Within r²SCAN, neutral Pd on the Hg site (PdHg) in potarite (HgPd) (32-atom cell, Pd-rich) is found to have a formation energy of -0.5 eV.